Computed values

r2SCAN+rVV10 gives C10H14DyN3O10 [P-1] an electrons per atom (filled shells, C 2p) of 2.7, a band centre from the valence band top (filled shells, C 2p) of -5.54 eV, an electrons per atom (filled shells, O 2p) of 4.5 and a band centre from the valence band top (filled shells, O 2p) of -4.85 eV.
r²SCAN predicts that Ba4AgIn [P4/mmm] has an electrons per atom (filled shells, Ba 5p) of 6.0, a band centre from the Fermi level (filled shells, Ba 5p) of -14.50 eV, an electrons per atom (filled shells, Ag 4d) of 9.9, a band centre from the Fermi level (filled shells, Ag 4d) of -4.73 eV, an electrons per atom (filled shells, In 5s) of 1.7 and a band centre from the Fermi level (filled shells, In 5s) of -5.01 eV.
r²SCAN gives Tb5Tl3 [I4/mcm] an electrons per atom (filled shells, Tb 5d) of 2.0, a band centre from the Fermi level (filled shells, Tb 5d) of -1.51 eV, an electrons per atom (filled shells, Tl 6s) of 1.3, a band centre from the Fermi level (filled shells, Tl 6s) of -6.83 eV, an electrons per atom (filled shells, Tl 6p) of 2.5 and a band centre from the Fermi level (filled shells, Tl 6p) of -1.52 eV.
r2SCAN+U gives ZnCrF5 [P21/c] an electrons per atom (filled shells, Zn 3d) of 9.9, a band centre from the valence band top (filled shells, Zn 3d) of -4.15 eV, an electrons per atom (filled shells, Cr 3d) of 3.8, a band centre from the valence band top (filled shells, Cr 3d) of -2.12 eV, an electrons per atom (filled shells, F 2p) of 5.7 and a band centre from the valence band top (filled shells, F 2p) of -3.80 eV.